DFT results

Q: What does r2SCAN meta-GGA give for a (110) thin film of CoTi (~8 Å thick)?
A: The near-Fermi-level density of states (DOS, window half-width ≈ 0.2 eV) is 0.779 states/eV per atom.

Task: estimate the r2SCAN meta-GGA result for the (11-20) surface of HfZr3 (P-6m2) (9.5 Å film) (remark: doubtful).
Answer: near-Fermi-level density of states (DOS, window half-width ≈ 0.2 eV) 0.675 states/eV per atom

Task: estimate the r2SCAN+rVV10 result for a 2D sheet of monoclinic Mo3SnTe8 (Pm) (1-layer).
Answer: near-Fermi-level density of states (DOS, window half-width ≈ 0.2 eV) 0.387 states/eV per atom

Task: estimate the r2SCAN+D4 result for the (111) surface plane of cubic ordered Ca0.75Sr0.25 (Pm-3m) (12.9 Å thick film) (remark: doubtful).
Answer: near-Fermi-level density of states (DOS, window half-width ≈ 0.2 eV) 1.343 states/eV per atom

Q: What does r2SCAN meta-GGA give for the (010) surface of HfZr2N3 (Immm) (6.8 Å film)?
A: The near-Fermi-level density of states (DOS, window half-width ≈ 0.2 eV) is 0.311 states/eV per atom.

Task: estimate the DFT-LDA result for cubic AuSn2 (Fm-3m).
Answer: near-Fermi-level density of states (DOS, window half-width ≈ 0.2 eV) 0.519 states/eV per atom and Fermi-surface average of vF 9.732 10⁵ m/s

Task: estimate the PBE+D3 result for rhombohedral Ga2NAs (R3m).
Answer: near-Fermi-level density of states (DOS, window half-width ≈ 0.2 eV) 0.133 states/eV per atom

Q: What does r2SCAN meta-GGA give for trigonal LiTa2S4 (P-3m1)?
A: The near-Fermi-level density of states (DOS, window half-width ≈ 0.2 eV) is 0.359 states/eV per atom.

Task: estimate the DFT (PBEsol) result for tetragonal FeRu (P4/mmm) (remark: doubtful).
Answer: near-Fermi-level density of states (DOS, window half-width ≈ 0.2 eV) 1.334 states/eV per atom and Fermi-surface average of vF 4.470 10⁵ m/s

Task: estimate the r2SCAN meta-GGA result for the (001) surface plane of monoclinic PdNi4 (C2/m) (10.6 Å thick film).
Answer: near-Fermi-level density of states (DOS, window half-width ≈ 0.2 eV) 1.140 states/eV per atom, degree of spin polarisation around EF -74.15 % and highest spin moment of any atom 0.959 μ_B

Task: estimate the DFT-LDA result for the (010) surface plane of monoclinic SnSi2CGe2 (Cm) (5.5 Å thick film).
Answer: near-Fermi-level density of states (DOS, window half-width ≈ 0.2 eV) 0.353 states/eV per atom

Q: What does DFT (PBEsol) give for the (10-10) surface plane of anti-CdI2-type Ti2O (15.3 Å thick film)?
A: The near-Fermi-level density of states (DOS, window half-width ≈ 0.2 eV) is 0.921 states/eV per atom.